Computed values

amorphous In-Ga-Zn oxide (In:Ga:Zn = 1:1:4), O atom (of a hydroxyl; neighbours Zn at 2.01 Å (which has 4 O), Zn at 2.09 Å (5 O), In at 2.21 Å (6 O); H at 0.974 Å; 0.97 Å from the defect) at interstitial H (charge +1; as a hydroxyl; nearest metals Zn at 2.3 Å, Zn at 2.5 Å, Zn at 2.5 Å, In at 2.6 Å and Ga at 2.7 Å), 1 eV broadening, energy scale calibrated to ZnO's measured peak by r²SCAN with a full core hole (remark: such values missed their lab check; a learned potential made the glass) -> O K-edge XANES onset energy at σ = 0.25 Mb 533.77 eV, O K-edge XAS intensity-weighted average energy (IWAE, 528–548 eV) 539.49 eV, O K-edge XAS peak position (1st of 2 peaks) 537.1 eV, O K-edge absorption peak energy (2nd of 2 peaks) 545.0 eV
amorphous In-Ga-Zn oxide (In:Ga:Zn = 1:1:2), O atom (neighbours Zn at 1.94 Å (which has 4 O), Zn at 1.97 Å (4 O), In at 2.17 Å (6 O)), defect-free, quenched sample 1, 1 eV broadening, energy scale calibrated to ZnO's measured peak by r²SCAN with a full core hole (remark: such values missed their lab check; a learned potential made the glass) -> O K-edge XANES onset energy at σ = 0.25 Mb 531.36 eV, O K-edge XAS intensity-weighted average energy (IWAE, 528–548 eV) 538.16 eV, O K-edge XAS peak position (1st of 3 peaks) 533.8 eV, O K-edge absorption peak energy (2nd of 3 peaks) 537.9 eV, energy position of peak 3 of 3 in the O K-edge absorption spectrum 544.6 eV